Simulation summary

Within r²SCAN on r²SCAN+rVV10 geometries, a surface Ti atom (bonded to 5 N, and to Cl of the adsorbate; 0.1 Å below the adsorbate-free surface's top heavy atom; one of 2 alike) beside the adsorbed product of the step TiCl3* → TiCl2* + Cl* (earlier: TiCl4 dissociates at its bond to Cl) on clean TiN(100) (coverage 0.86 per nm²) (remark: the product may have lower forms) is found to have a ground-state Bader charge of Ti of 1.82 e and a final-state partial charge on Ti from Bader analysis, including the charge of the core hole of 1.44 e.
An unsupported nanowire of diameter 0.56 nm with its axis along [111], made of osmium monosilicide (OsSi) (Pm-3m, no. 221) (10 atoms per repeat, as Os5Si5) was studied in r²SCAN (remark: partly reconstructed from the ideal cut; magnetic here, unlike the bulk, perhaps spuriously; its moments gain little, and may vanish with more k-points), where its DOS at E_F equals 0.295 states/(eV atom).
Within HSE06 (relaxed in HSE06), interstitial H in non-crystalline In-Sn oxide of metal ratio In:Sn = 5:1 (mean over samples) (remark: a learned potential made the glass; not checked against measurements; the RPA puts such levels lower in energy) is found to have an E_CBM − ε(+1/-1) for the lowest-energy site at each q (hydride only at q = -1) of -1.42 eV.
Within HISS + one-dimensional multiphonon theory with HSE06 coupling, Co incorporated on the In sublattice (CoIn) in bixbyite indium oxide (on the In site with 6 O neighbours at a mean 2.18 Å, net spin 3 μB at charge +1 and 4 μB at charge 0, in a metastable form at charge +1) (remark: other routes probably dominate; such values missed their lab check badly, and real capture can be far faster) is found to have a σ_n (direct multiphonon, 300 K, q = +1) of 8.3e-20 cm².
Within rev-vdW-DF2, the band of the bend of OH bonded to Si (mixed with the Si-O stretch of OH bonded to Si; motion of the slab's own bonds; the higher in wavenumber of 2 such; one mode per cell) at the reacting site before the step O-MoOCl3* + NH3 → O-MoOCl2(NH2)* + HCl (earlier: MoOCl4 binds at O-H and loses Cl as HCl) on α-cristobalite SiO₂(101) slab bearing 4.9 single silanols (≡Si-OH) per square nanometer of surface (1.6 nm² cell) (remark: not checked against measurements) is found to have an infrared band strength per cell for out-of-plane polarisation of 100 km/mol.
The Si-Ge pair (SiLa–GeLa) in hexagonal lanthanum oxide (P-3m1, no. 164) (charge +1, spin 1/2, about C1 symmetry, nucleus: O with 1 Si at 1.67 Å and 2 La at 2.42 to 2.43 Å, 2.77 Å from the atom with the most spin) was studied in r²SCAN on HSE06 geometries (remark: this charge is never the stable one), where its ¹⁷O nuclear quadrupole coupling e²Qq/h equals -2.12 MHz and its Voronoi spin population of the atom equals 0.051 electrons.
Intact adsorbed O2 on clean InP(110) (coverage 0.68 per nm²) was studied in r²SCAN on r²SCAN+rVV10 geometries (remark: a bond of the surface opens), where its vacuum level with the adsorbate relative to that of the adsorbate-free surface equals 0.09 eV.
An O atom (neighbours Ga at 1.83 Å (which has 4 O), Ga at 1.85 Å (4 O), Zn at 2.04 Å (4 O)) in a-GaZnO (Ga:Zn = 5:1) (defect-free, quenched sample 2, 1 eV broadening, energy scale calibrated to ZnO's measured peak) was studied in LAK with a full core hole on r²SCAN geometries (remark: not checked against measurements; a learned potential made the glass), where its maximum cross-section σ_max of the 1st of 2 O K-edge absorption peaks equals 1.07 Mb and its O K-edge XAS peak cross-section (peak 2 of 2) equals 0.47 Mb.
Be on C's site next to Si on C's site in C (Fd-3m) (in its lowest form at each charge) was studied in HSE06, where its ΔE^f (q = -1, E_F = E_v, hydrostatic, ΔV/V_0 = -1.5%) equals 498 meV, its ΔE^f (q = -1, E_F = E_v, hydrostatic, ΔV/V_0 = +1.5%) equals -493 meV, its ΔE_f at -2% biaxial strain in the (001) plane, lowest-energy defect orientation, q = -1, E_F = E_VBM equals 998 meV, its ΔE_f at +2% biaxial strain in the (001) plane, lowest-energy defect orientation, q = -1, E_F = E_VBM equals -1431 meV, its formation enthalpy change of the defect in charge state -1 with uniaxial loading along [110] to -1% strain, preferred orientation, Fermi energy at the valence-band edge equals 159 meV and its formation enthalpy change of the defect in charge state -1 with uniaxial loading along [110] to +1% strain, preferred orientation, Fermi energy at the valence-band edge equals -418 meV.
Within PBEsol on HSE06 geometries, the W-Al pair (WHf–AlZr) in ordered Hf₀.₅Zr₀.₅O₂ (Pc, no. 7) (polar orthorhombic phase, Hf and Zr in alternate (001) planes, charge -3, spin 1, about C1 symmetry, nucleus: Zr with 7 O at 2.06 to 2.45 Å and 1 W at 2.77 Å, 2.77 Å from the atom with the most spin) (remark: hardly checked against measurements for such a metal; the isotropic part is numerically unsure by about 3 MHz; the isotropic part lacks core polarization) is found to have a ⁹¹Zr isotropic hyperfine coupling constant of 4.53 MHz.
A Si dangling bond (backed by three Si, a model of the Pb1 centre) near the interface of SiO2 on Si(001) (0.6 Å into the Si from interface 2, total charge 0, reaction: Si-H + H2S → Si-SH + H2) was studied in RPBE + transition-state theory with a kT/h prefactor (remark: one path at one site in one model; not checked against measurements), where its log10 of the ZPE-corrected reverse rate constant in s⁻¹ at 125 °C equals -8.6 and its log10 of the ZPE-corrected reverse rate constant in s⁻¹ at 400 °C equals 0.4.
Within PBEsol on HSE06 geometries, Hf on Ga's site next to Li on Ga's site in β-Ga2O3 (C2/m) (charge 0, spin 1/2, on the Ga site with 6 O at a mean 2.00 Å and the Ga site with 6 O at a mean 2.00 Å, about C1 symmetry, nucleus: Ga with 4 O at 1.80 to 1.88 Å, 3.3 Å from the atom with the most spin) is found to have a C_Q(⁶⁹Ga) of 19.1 MHz and a Voronoi spin population of the atom of -0.002 electrons.
Within r²SCAN, an O vacancy near the interface of Hf0.5Zr0.5O2/SiO2 on Si(001) (0.1 Å into the amorphous SiO2 from interface 2, the first interface of SiO2 with Hf0.5Zr0.5O2) (remark: one site in one model; the same calculation in HSE06 missed its lab check) is found to have an E_t − E_v (+2/+1), Si of 0.67 eV and an E_t − E_v (+1/0), Si of 0.74 eV.
The etch step (*O)Si(OH)3 + H2O(g) + H2O(g) → *OH + H2O(g) + Si(OH)4(g) (H2O breaking the last Si-O back bond, with a second H2O as the proton's relay; once the site has reacted with 2 H2O) on a-Si₂N₂O with coverages of 1.7 nm⁻² for NH₂, 3.4 nm⁻² for OH and 3.4 nm⁻² for NH (at the Si that starts bonded to O at 1.62, O at 1.62, O at 1.63 and O at 1.63 Å, whose 1.62 Å bond breaks, 1.18 nm² cell) was studied in transition-state theory on HSE06-D3(BJ)//r²SCAN+rVV10 (remark: r2SCAN+rVV10 missed its lab check on barriers; a higher saddle may lie on the way; its edge-sharing tetrahedra may be unusually reactive; one patch of a glass that a learned potential made; one site of one small amorphous model; the products lie above the transition state; the surface is metastable, as it has a lower form), where its log10 of the rate constant in s⁻¹ for reaction from the adsorbed state at 25 °C equals -6.5, its log10 of the rate constant in s⁻¹ for reaction from the adsorbed state at 250 °C equals 0.7 and its log10 of the rate constant in s⁻¹ for reaction from the adsorbed state at 600 °C equals 4.5.
The S-C pair (SSi–CSi) in diamond cubic silicon (Fd-3m, no. 227) (in its lowest form at each charge) was studied in HSE06, where its lowest principal elastic dipole moment at charge 0 (positive sign: defect expands the lattice) equals -19.0 eV, its intermediate eigenvalue of the elastic dipole tensor in charge state 0 (positive for lattice expansion) equals -19.0 eV and its P_1 in the 0 charge state (elastic dipole principal values ordered P_1 ≥ P_2 ≥ P_3, positive for dilatation of the crystal) equals 3.5 eV.
Within binary-encounter-Bethe (BEB) theory on G0W0 levels//ωB97X-D3(BJ), gaseous SH(NMe2) (name: (dimethylamido)hydridosulfur) (remark: not checked against measurements) is found to have a Maxwellian electron-impact ionization rate coefficient at T_e = 2 eV of 4e-16 m³/s, a Maxwellian electron-impact ionization rate coefficient at T_e = 3 eV of 3e-15 m³/s, a Maxwellian electron-impact ionization rate coefficient at T_e = 5 eV of 1.8e-14 m³/s and a Maxwellian electron-impact ionization rate coefficient at T_e = 10 eV of 9e-14 m³/s.